First-principles data

When a surface Hf atom (bonded to 6 O, and to F of the adsorbate; 3.7 Å below the adsorbate-free surface's top heavy atom) beside intact adsorbed SiF4 on F-terminated amorphous HfO2 (6.7 F nm⁻²) (areal coverage of 0.84 per square nanometer) is calculated with PBEsol ΔSCF on r²SCAN+rVV10 geometries (remark: its lab check passed, but had no case like this; one small patch, and a learned potential made the glass; the surface is metastable, as it has a lower form; a bond of the surface opens; less sure for a transition metal in a compound), the ΔEB(Hf 4f7/2) relative to the substrate line is 0.37 eV.